DFT results

crystal  space group  case  method  remark  m_e* [mₑ]
GeHfO4  Cmmm  -  PBE+U  -  0.34
Ba2LaNbO6  C2/m  -3.6% biaxial strain in the (001) plane, other dimensions held  GGA-PBE  -  0.77
GaIn3SSe3  P3m1  under biaxial strain of +3% in the (0001) plane, other dimensions fixed  r2SCAN+rVV10  -  0.11
orthorhombic GeS  Pnma  +1.2% biaxial strain in the (100) plane  rev-vdW-DF2  doubtful  0.28
Cl6Cs3Sc  Fm-3m  -  GGA-PBEsol  doubtful  1.90
HfSiO4 (hafnium silicate)  R-3m  -1.5% equibiaxial strain in (0001)  r²SCAN  -  0.66
Li3NbS4  P-43m  +1.5% biaxial strain in the (001) plane  optB88-vdW  doubtful  1.93
Al2As2In3P3  Cm  -1.5% equibiaxial strain in (001)  GGA-PBEsol  -  0.08